Compound; Space group; System; Theory; Result
copper(II) oxide; P4_2/mmc; +3% biaxial strain in the (001) plane; r2SCAN+D3(BJ); "DOS near EF (about ±0.2 eV) 0.537 states/eV per atom; Fermi-surface average of vF 3.090 10⁵ m/s"
ClHOTi; Pmm2; -; MS2; "DOS near EF (about ±0.2 eV) 0.377 states/eV per atom; Fermi-surface average of vF 2.496 10⁵ m/s; near-EF spin polarization -47.72 %; maximum atom-resolved spin moment 0.329 μ_B"
CHfNbSi; R3m; -; r²SCAN; "DOS near EF (about ±0.2 eV) 0.721 states/eV per atom; Fermi-surface average of vF 3.365 10⁵ m/s"
PbRuO3; R3m; on the lattice of PbZrO3; PBEsol; "DOS near EF (about ±0.2 eV) 0.590 states/eV per atom; near-EF spin polarization -37.21 %; maximum atom-resolved spin moment 1.137 μ_B"
Ag3Sn4; I4/mmm; -; revTPSS; DOS near EF (about ±0.2 eV) 0.394 states/eV per atom
cadmium tin phosphide; P3m1; at 3 GPa; PBE; "DOS near EF (about ±0.2 eV) 0.149 states/eV per atom; Fermi-surface average of vF 2.696 10⁵ m/s"
GeNiPt3Si3; Pm; -2% uniaxial strain along [100]; PBE; DOS near EF (about ±0.2 eV) 0.287 states/eV per atom
MnSe3Sn; R3; spins ferromagnetic; PBE; "DOS near EF (about ±0.2 eV) 0.414 states/eV per atom; near-EF spin polarization 11.39 %; maximum atom-resolved spin moment 3.997 μ_B"